Simulation summary

Formula; Space group; Case; Functional; Result
ordered Si0.5Ge0.5; Imm2; under biaxial strain of -0.75% in the (100) plane; PET-OMAD-S (machine-learned potential); lowest Γ-point phonon frequency excluding acoustic modes (imaginary reported as negative) 93.10 1/cm
TiGeO4; Cmmm; -; PET-MAD-S 1.6 (machine-learned potential); lowest Γ-point phonon frequency excluding acoustic modes (imaginary reported as negative) 118.4 1/cm
InAlN2; P-6m2; -; DFT-r2SCAN; lowest Γ-point phonon frequency excluding acoustic modes (imaginary reported as negative) -341.8 1/cm
intermetallic TiW; Cmmm; sheared by +3.6% between the [010] and [100] axes; PET-MAD-S 1.6 (machine-learned potential); lowest Γ-point phonon frequency excluding acoustic modes (imaginary reported as negative) 142.7 1/cm
BaCaO2; P4/mmm; -; DFT-PBE; "lowest Γ-point phonon frequency excluding acoustic modes (imaginary reported as negative) -207.5 1/cm; mean clamped-ion dielectric constant 4.109"
zinc blende ZnO; -; +3% (111) biaxial strain, out-of-plane dimension fixed; DFT (LDA); lowest Γ-point phonon frequency excluding acoustic modes (imaginary reported as negative) 352.2 1/cm
In2SeS; R3m; +3.38% shear strain between [1-100] and [0001]; PBE+D3(BJ); lowest Γ-point phonon frequency excluding acoustic modes (imaginary reported as negative) 39.77 1/cm
In2GaPSb2; Imm2; sheared by +5.4% between the [100] and [001] axes; DFT-PBE; lowest Γ-point phonon frequency excluding acoustic modes (imaginary reported as negative) 39.42 1/cm